{"compound": "bare Al(111)", "system": "band of the torsion of CH3 bonded to C (mixed with the rock of CH3 bonded to C; one mode per cell) at the reacting site after the step Ru(dmbd)(CO)3 → Ru(dmbd)(CO)2* + CO* (dmbd = 2,3-dimethylbutadiene), 1.1 nm² cell", "method": "rev-vdW-DF2", "remark": "such values missed their lab check in r2SCAN+rVV10; the product may have lower forms", "harmonic frequency [1/cm]": 318}
{"compound": "rutile TiO2 with 4 Sb for Ti and 1 Ti vacancy in 12 formula units", "system": "lowest arrangement found, stress-free, space group Pmm2, the ideal rutile cell's axes a ≤ b, single domain at 0 K and fixed strain", "method": "r²SCAN+rVV10 with PBEsol's Born charges and ε∞", "remark": "this method missed its lab check; the rutile cell can't hold a distortion that may lower it; the cell is polar, so this may be a frozen ferroelectric's response; undoped rutile TiO2 comes out much too soft", "b-axis relative permittivity between −1 and +1 MV/cm": 76.3, "field-induced polarization along b at 1 MV/cm [μC cm⁻²]": 6.67, "stored energy density U under an electric field of 1 MV/cm along b [J/cm³]": 2.77}
{"compound": "AlN", "system": "Li_{Al}–S_{N} complex, charge +1, spin 1, about Cs symmetry, nucleus: Al with 4 N at 1.88 to 1.90 Å, 4.62 Å from the atom with the most spin, mean of 2 alike", "method": "DD-PBE0 on HSE06 geometries", "e²qQ/h of ²⁷Al [MHz]": -2.05, "spin density integrated over the atom's Voronoi cell [electrons]": 0.003}
{"compound": "isolated Re atom on defective free-standing ML 1T-TiS2 (one V_S, upper S sublayer)", "method": "HSE06+rVV10 on r²SCAN+rVV10 geometries", "remark": "not checked against measurements", "penetration barrier through the sheet from the most stable site [eV]": 1.63}
{"compound": "otherwise clean InAs(111)B-2×2", "system": "reaction H* → H(g) (desorption of a radical) at a surface As adatom, with a bare neighbouring As atom, 1.92 nm² surface cell", "method": "r²SCAN+rVV10", "remark": "not checked against measurements; includes a rearrangement of the surface; the surface rearranged as it relaxed", "energy change on desorption [eV]": 1.37}
{"compound": "OH-terminated α-cristobalite SiO2(101) with 4.9 OH nm⁻² as single silanols", "system": "reaction O-Si(OEt)3* + H2O2 → O-Si(OEt)2(OOH)* + EtOH (co-reactant's ligand exchange; following O-H* + Si(OEt)4 → O-Si(OEt)3* + EtOH; the grafted Si is bonded to one O of the surface), 1.63 nm² supercell", "method": "HSE06-D3(BJ)//r²SCAN+rVV10 with a CCSD(T) cluster correction", "remark": "r2SCAN+rVV10 missed its lab check on barriers; a lower path may exist", "activation barrier (largest energy increase from a minimum to a saddle) [eV]": 1.30, "transition-state energy relative to the separated reactants [eV]": 0.67, "barrier of the reverse reaction (largest minimum-to-saddle energy rise) [eV]": 1.02, "maximum rise in energy from any state to a later one on the full reaction and desorption profile [eV]": 1.30}
{"compound": "interfacial Sn at coincident Ru(0001)/TaN(0001) (WC type, N-terminated)", "system": "preferred site, area per solute 1.01 nm², surface cell ratio 16:13, relative rotation 13.9°, residual TaN strain 2.2% / 2.2%", "method": "r²SCAN", "remark": "an idealized interface, with no sites tried inside the TaN", "nearest N neighbor distance of the Sn solute [Å]": 2.25, "nearest Ru neighbor distance of the Sn solute [Å]": 2.67, "nearest Ta neighbor distance of the Sn solute [Å]": 3.08, "atoms-in-molecules (AIM) charge of the Sn solute atom [e]": 1.01, "Voronoi atomic volume of segregated Sn [Å^3]": 13.7}
{"compound": "atomic I adsorbed on Co/Si-terminated CoSi(100) precovered with 1.3 iPr-amd per nm²", "system": "1.56 nm² cell, iPr-amd: N,N'-diisopropylacetamidinate", "method": "rev-vdW-DF2", "remark": "this method missed its lab check on clean surfaces", "energy of adsorption (negative = exothermic) [eV]": -2.77}